Relaxed structures from a DFT study of Mo on In's site next to interstitial F in In2O3 (Ia-3); on the In site with 6 O at a mean 2.19 Å

They can include metastable forms, forms that only their symmetry keeps from distorting, and reference structures, such as a clean host or a free molecule. Many lattices were held, and may come from another functional. Learned potentials proposed many of the starting structures, and made any amorphous part.

A supercell with the defect (1 F, 63 In, 1 Mo and 96 O atoms, charge +1, net moment 1 μB), relaxed in HSE06:
161
Lattice="0 -10.157 -10.157 0 -10.157 10.157 -10.157 0 10.157" pbc="T T T"
In -0.001 -10.155 -10.154
In -2.197 -10.155 -7.617
O -0.968 -11.584 -6.42
O -1.42 -8.815 -6.056
In -2.528 -12.354 -5.076
O -1.284 -13.87 -4.077
O -3.674 -8.802 -4.108
O -4.112 -11.575 -3.738
O -1.385 -11.082 -3.671
O -0.963 -6.503 -3.746
In -0.103 -12.567 -2.773
In -2.189 -15.225 -2.535
In -2.915 -10.128 -2.534
In -2.175 -5.075 -2.546
In -0.018 -17.802 -2.213
In -5.084 -12.693 -2.198
O -3.746 -14.262 -1.425
O -6.425 -11.114 -1.421
O -1.374 -9.15 -1.421
O -1.046 -13.783 -1.311
O -4.146 -8.706 -1.327
O -0.958 -3.644 -1.341
O -1.352 -16.572 -0.978
O -3.668 -11.486 -0.972
O -1.424 -6.404 -0.972
In -2.57 -13.017 0.032
In -7.619 -12.349 -0.001
In -5.082 -10.163 0.013
In -0.023 -10.077 0.05
In -2.545 -7.953 -0.006
In -5.013 -5.13 0.006
In -2.523 -2.881 0.006
O -3.642 -16.578 0.967
O -1.444 -11.479 0.996
O -6.501 -8.824 0.98
O -3.643 -6.434 0.985
O -1.42 -1.338 0.974
O -0.967 -18.886 1.339
O -4.103 -3.67 1.344
O -1.337 -14.252 1.437
O -4.112 -13.821 1.356
O -6.051 -11.585 1.355
O -8.815 -11.125 1.421
O -3.742 -9.186 1.425
O -0.997 -8.707 1.359
O -6.404 -6.067 1.41
O -1.338 -4.106 1.428
In -0.004 -12.681 2.204
In -5.072 -7.634 2.217
In -2.884 -15.236 2.547
In -7.275 -10.168 2.546
In -2.874 -5.075 2.549
In -2.212 -10.154 2.557
In -5.075 -12.699 2.893
In -10.154 -7.613 2.869
In -5.079 -2.542 2.872
O -1.344 -6.071 3.648
O -4.124 -16.654 3.747
O -1.343 -16.21 3.651
O -6.41 -14.282 3.676
O -9.188 -13.829 3.744
O -0.977 -11.582 3.748
O -3.746 -11.13 3.668
O -8.814 -9.197 3.66
O -6.054 -8.748 3.747
O -4.105 -6.499 3.739
O -6.405 -4.113 3.653
O -3.736 -0.979 3.652
O -3.664 -13.893 4.126
O -6.509 -11.51 4.123
O -1.423 -8.819 4.116
O -8.731 -6.43 4.082
O -3.628 -3.741 4.13
In -0.005 -5.127 5.028
In -2.536 -17.434 5.075
In -5.075 -15.233 5.105
In -7.609 -13.064 5.057
In -2.532 -12.355 5.082
In -10.155 -10.173 5.067
In -5.085 -10.164 5.089
In -7.622 -7.968 5.08
In -2.546 -7.286 5.08
In -5.073 -5.081 5.086
In -7.613 -2.883 5.071
O -1.413 -13.895 6.047
O -6.496 -6.434 6.047
O -8.78 -11.628 6.089
O -3.669 -8.817 6.057
O -6.56 -16.504 6.222
O -8.449 -14.782 6.242
O -4.108 -11.59 6.418
O -9.191 -8.77 6.415
O -0.969 -6.496 6.421
O -6.048 -3.66 6.417
O -6.428 -19.314 6.49
O -3.738 -16.204 6.503
O -6.082 -13.853 6.496
O -1.344 -11.127 6.509
O -6.432 -9.208 6.519
O -3.72 -6.046 6.503
O -8.81 -4.106 6.483
In -5.081 -17.767 7.28
In -5.082 -7.62 7.279
In -2.888 -10.16 7.621
In -7.979 -10.149 7.63
In -7.273 -5.071 7.613
Mo -7.345 -15.185 7.667
In -5.036 -12.713 7.952
In -10.154 -7.607 7.959
F -8.582 -13.657 8.314
O -8.694 -16.175 8.657
O -3.711 -14.263 8.742
O -6.457 -11.237 8.726
O -1.357 -9.184 8.74
O -8.814 -6.022 8.724
O -6.116 -16.596 8.752
O -9.292 -11.372 8.837
O -4.123 -8.752 8.82
O -6.044 -6.491 8.809
O -9.184 -1.402 8.814
O -6.461 -14.122 9.085
O -8.751 -18.936 9.179
O -3.668 -11.508 9.19
O -8.732 -8.755 9.188
O -6.502 -3.726 9.185
In -7.699 -12.365 10.088
In -7.602 -17.452 10.176
In -10.153 -15.185 10.151
In -5.094 -10.184 10.165
In -2.538 -7.961 10.157
In -7.608 -7.256 10.154
In -10.148 -5.071 10.154
In -5.076 -5.077 10.151
O -8.712 -13.889 11.123
O -6.499 -8.829 11.124
O -8.729 -3.73 11.139
O -9.178 -16.638 11.454
O -6.079 -11.624 11.466
O -9.185 -6.495 11.49
O -8.829 -11.13 11.576
O -3.738 -9.193 11.577
O -6.409 -6.051 11.574
In -5.077 -7.624 12.35
In -10.153 -2.541 12.354
In -7.943 -15.233 12.688
In -7.281 -10.171 12.687
In -7.952 -5.086 12.686
In -10.141 -7.636 13.033
O -8.814 -9.208 13.818
O -9.175 -13.817 13.879
O -6.06 -8.718 13.902
O -8.715 -6.463 14.218
O -6.495 -11.5 14.252
In -10.151 -15.234 15.223
In -10.155 -10.169 15.234
In -5.081 -10.155 15.226
In -7.624 -7.949 15.25
O -8.726 -11.499 16.207
O -9.19 -8.738 16.577
In -10.148 -12.693 17.429
In -7.96 -10.152 17.771
